cubic Cu [Fm-3m], Sb solute atom at the (111) surface, stepped (557) surface, no reconstruction, close-packed A steps, one topmost-layer Cu in the middle of the 12.4 Å wide terrace replaced by Sb every 7.6 Å along the step direction
functional: PBEsol
height h above the ideal (unrelaxed) terrace: 0.51 Å
closest Sb-Cu contact: 2.62 Å